Computed values

Mg5ZnTe6 (space group P-31m), +2% uniaxial strain along [0001] by DFT-HSE06 → a 7.214 Å, c lattice constant 6.925 Å, volumetric mass density 5.069 g/cm3, average nearest-neighbor distance 2.946 Å, shortest center-to-vertex distance in the Zn coordination polyhedron 2.929 Å, longest Zn–neighbour distance in the first coordination sphere 2.929 Å